Computed values

| formula | space group | method | plasma energy ħω_p [eV] | r.m.s. Fermi speed [×10⁵ m/s] | product of resistivity and mean free path [×10⁻¹⁶ Ω m²] | plasma frequency along the direction where it is lowest [eV] | plasma frequency along the direction where it is highest [eV] | ρλ along the most favorable axis [×10⁻¹⁶ Ω m²] |
|---|---|---|---|---|---|---|---|---|
| LaPt2As2 | I4/mmm | DFT-r2SCAN | 5.33 | 6.68 | 12.4 | 3.91 | 5.92 | 10.6 |
| YNiRhGe2 | P4/nmm | DFT-r2SCAN | 4.03 | 5.56 | 17.4 | 2.46 | 4.61 | 13.3 |